Calculated properties

Calculations on Cd4S2SeTe (P3m1) (-3% uniaxial strain along [0001]) with Stillinger-Weber (force field) yield a lowest optical phonon frequency at Γ (imaginary shown as negative) of 48.52 cm⁻¹.

With hybrid DFT (HSE06), we obtain for RhAgP$_{2}$O$_{8}$ (C2/m, monoclinic) (biaxially strained by +3% in the (001) plane, cell otherwise fixed) a magnetic moment of 0.00 μB/atom.

Calculations on Al$_{5}$Ag (Pmma, orthorhombic) with hybrid DFT (HSE06) (remark: doubtful: it includes the strain energy of another functional's geometry) yield a formation energy from the elements of 0.04 eV/atom.

With optB86b-vdW, we obtain for NbWMo$_{2}$ (Fm$\bar{3}$m, cubic) a formation energy from the elements of -0.10 eV/atom.

With DFT (r2SCAN), we obtain for KCaHgSb (P-43m) (remark: doubtful) an effective mass of electrons of 2.78 m₀.

Calculations on Ta$_{2}$Pt$_{2}$Se$_{5}$Te$_{3}$ (P3m1, trigonal) with DFT (LDA) (remark: doubtful: it includes the strain energy of another functional's geometry) yield a formation energy from the elements of -0.38 eV/atom.

With mBEEF, we obtain for Pd$_{3}$TaTeSe$_{7}$ (Pm, monoclinic) (+2.4% strain applied along the [001] axis) a density of electronic states g(E) within roughly 0.4 eV on either side of the Fermi level of 0.360 states/eV per atom.

Calculations on Mo$_{3}$Co$_{3}$Cu (R3m, rhombohedral) with EAM (force field) yield an elastic stiffness c44 of 40.64 GPa, a Poisson's ratio ν$_{H}$ in the Hill approximation of 0.385, a longitudinal acoustic velocity (polycrystalline average) of 4.359 km/s, a polycrystalline shear wave velocity of 1.884 km/s and a Debye characteristic temperature from elastic data of 263.6 K.

Calculations on In$_{2}$AlPAs$_{2}$ (P$\bar{3}$m1, trigonal) with PET-OMAD-S (machine-learned potential) yield a formation energy from the elements of -0.10 eV/atom.

With DFT (r2SCAN), we obtain for Ti5Rh3 (Im-3m) a lattice constant a of 6.206 Å, a theoretical density of 7.616 g/cm³ and an average nearest-neighbour interatomic distance of 2.687 Å.

With DFT (LDA), we obtain for K$_{2}$ZrI$_{4}$Br$_{2}$ (I4/m, tetragonal) a formation energy from the elements of -1.66 eV/atom.

With hybrid DFT (HSE06), we obtain for TiNb$_{5}$NiPt (Pmm2, orthorhombic) a calculated electronic band gap of 0.00 eV.

Calculations on HgGa$_{4}$As$_{4}$S (R3m, rhombohedral) ((10$\bar{1}$0)-plane biaxial strain: +2.4%) with DFT-PBEsol yield a V/N of 23.9 Å³/atom.

Calculations on La2GeCl2 (R-3m) (+1.6% biaxial strain in the (0001) plane) with HSE06+D3 yield an effective mass of electrons of 0.43 m₀.

With optPBE-vdW, we obtain for zinc diphosphide (R3m, rhombohedral) a lowest optical phonon frequency at Γ (imaginary shown as negative) of 74.71 cm⁻¹.

With DFT-PBEsol, we obtain for LiNi$_{2}$ (Fd$\bar{3}$m, cubic) an incompressibility of 119 GPa.

With DFT-PBEsol, we obtain for MgCdMn4S2Se4 (P1) (remark: not the ground state) a largest on-site spin moment of 4.288 Bohr magnetons.

Calculations on C$_{14}$H$_{18}$Cu$_{2}$Cl$_{4}$N$_{2}$ (C2/m, monoclinic) with PBEsol+D3(BJ) (remark: doubtful: it includes the strain energy of another functional's geometry) yield a formation energy from the elements of -0.15 eV/atom.

With GW (G0W0@r²SCAN), we obtain for Na6Si2O7 (P2/c) (+1% biaxial strain in the (001) plane) a calculated minimum direct energy gap of 6.216 eV.

Calculations on Hf$_{2}$Ta$_{2}$S$_{5}$Se$_{3}$ (P3m1, trigonal) (P = 1.5 GPa) with r²SCAN+D3(BJ) yield a V/N of 21.0 Å³/atom.

With MACE-MPA-0 (machine-learned potential), we obtain for Co4Ni3Ag (P-4m2) a formation energy from the elements of 0.14 eV/atom.

Calculations on AgPt (P4/mmm, tetragonal) with WC yield a V/N of 15.9 Å³/atom.

Calculations on KOsAlH$_{6}$ (P312, trigonal) with evGW0@PBEsol yield a calculated electronic band gap of 4.05 eV.

With DFT-PBEsol, we obtain for Ag$_{7}$Sn (Fmmm, orthorhombic) an incompressibility of 111 GPa.